| crystal | symmetry | system | theory | remark | result |
|---|---|---|---|---|---|
| monoclinic Mg<sub>2</sub>CdHg<sub>4</sub>Te<sub>7</sub> | Cm | neutral V<sub>Hg</sub> (site 1 of 4), 42 atoms/cell | HSE06 | - | calculated energy of the lowest unoccupied state relative to the highest occupied state 0.000 eV |
| trigonal dimagnesium silicate | P-3m1 | Ir<sub>Mg</sub> (site 1 of 2), substituted fraction x = 1/12 | HSE12 | - | calculated energy of the lowest unoccupied state relative to the highest occupied state 2.744 eV; M<sub>tot</sub> per cell 1 μ_B; maximum local spin moment 0.823 μ_B |
| rhombohedral SnZrO<sub>3</sub> | R-3 | neutral Zr<sub>i</sub>, 40 atoms/cell | rVV10 | - | calculated energy of the lowest unoccupied state relative to the highest occupied state 0.577 eV |
| orthorhombic BaO<sub>3</sub> | Aea2 | P<sub>O</sub> (5-fold site), doped with 16.7% phosphorus | GGA-PBEsol | - | calculated energy of the lowest unoccupied state relative to the highest occupied state 0.000 eV |
| hexagonal WSSe | P-6m2 | Bi<sub>Se</sub>, doped with 12.5% bismuth | HSE12 | - | calculated energy of the lowest unoccupied state relative to the highest occupied state 0.000 eV |
| trigonal SnGeSSe<sub>3</sub> | P3m1 | neutral V<sub>Se</sub> (site 1 of 6), 36 atoms/cell | r2SCAN+D3(BJ) | - | calculated energy of the lowest unoccupied state relative to the highest occupied state 0.157 eV |
| orthorhombic AgNCO | Cmcm | Si<sub>O</sub>, substituted fraction x = 1/8 | DD-RSH-CAM | - | calculated energy of the lowest unoccupied state relative to the highest occupied state 1.848 eV; M<sub>tot</sub> per cell 2 μ_B; maximum local spin moment 0.399 μ_B |
| 2H-MoSe2 | P63/mmc | Au substituting for Mo, 25% Au | HSE06+D3(BJ) | - | calculated energy of the lowest unoccupied state relative to the highest occupied state 0.000 eV |
| monoclinic Rb<sub>4</sub>IrO<sub>4</sub> | C2/m | neutral V<sub>Rb</sub> (4-fold site), 36 atoms/cell | r2SCAN0 | doubtful: the k-mesh, or the interpolation on it, may be too coarse | calculated energy of the lowest unoccupied state relative to the highest occupied state 0.925 eV |
| monoclinic In<sub>3</sub>Ga<sub>6</sub>As<sub>8</sub>Te | Cm | near configuration | LDA | - | calculated energy of the lowest unoccupied state relative to the highest occupied state 0.000 eV |
| fergusonite lutetium orthotantalate | C2/c | Au<sub>Ta</sub>, substituted fraction x = 1/4 | N12 | - | calculated energy of the lowest unoccupied state relative to the highest occupied state 1.607 eV |
| rhombohedral InGa<sub>3</sub>P<sub>2</sub>Sb<sub>2</sub> | R3m | - | GGA-PBEsol | - | calculated energy of the lowest unoccupied state relative to the highest occupied state 0.000 eV |